With DD-RSH-CAM, we obtain for phosphorus at the sulfur position in S₃SeZn₄ [P4̄3m, cubic] (ordered alloy) a nearest-neighbor P-Zn distance (charge state 0) of 2.34 Å, a displacement of P from the lattice site in charge state 0 of 0.09 Å, a nearest-neighbor P-Zn distance (charge state -1) of 2.29 Å and a displacement of P from the lattice site in charge state -1 of 0.01 Å.